## Rb₂ZrCl₂Br₄ in C2/m, -1% [010] uniaxial strain
r2SCAN meta-GGA results
calculated lowest direct bandgap: 3.251 eV

## NbV₃CN₃ in P3m1
r2SCAN+D3(BJ)-ATM results
remark: doubtful: the average over energy may be far from the value at the Fermi level itself, and can even change the other way
density of electronic states g(E) within roughly 0.2 eV on either side of the Fermi level: 0.411 states/eV per atom

## WPd₄ in I4/m
MACE-MPA-0 (machine-learned potential) results
volume per atom: 15.2 Å³/atom

## ZnSiS₃ in R-3
SevenNet-l3i5 (machine-learned potential) results
VRH shear modulus G: 13.53 GPa
VRH Young's modulus: 35.21 GPa
elastic stiffness constant C11: 141.9 GPa
elastic stiffness constant C12: 63.51 GPa
elastic stiffness constant C13: 2.82 GPa
elastic stiffness constant C33: 11.41 GPa

## Ti₃MoCo₂ in P4/mmm
optB88-vdW results
calculated band-gap energy: 0.00 eV

## Ti₃S in Cmcm
DFT-LDA results
E_f: -1.07 eV per atom

## Ta₂CrCo in Fm-3m, cell parameters taken from Ta₂CrRu
HSE06 hybrid DFT results
density of electronic states g(E) within roughly 0.2 eV on either side of the Fermi level: 0.445 states/eV per atom
near-E_F spin polarization: 54.04 %
maximum spin magnetic moment on a single atom: 1.788 μB

## sphalerite-type CdSe, +3% [110] uniaxial strain
DFT-LDA results
calculated band-gap energy: 0.29 eV
measured: unstrained CdSe (zincblende, F-43m): band gap = 1.7 eV (300 K)